First-principles data

formula; symmetry; system; functional; remark; result
Al₂Pd; Fm3̄m, #225; r²SCAN geometry; r²SCAN + SOC; -; ρ₀ × λ, isotropic constant electron mean free path 7.92 ×10⁻¹⁶ Ω m²
AlZr₂; I4/mcm, #140; -; r2SCAN; not checked against measurements; "ρ₀λ product along a (constant mean free path approximation) 15.4 ×10⁻¹⁶ Ω m²; (ρ₀λ)_c, constant mean free path 9.68 ×10⁻¹⁶ Ω m²; directionally averaged resistivity–mean free path product, constant-λ approximation 12.8 ×10⁻¹⁶ Ω m²"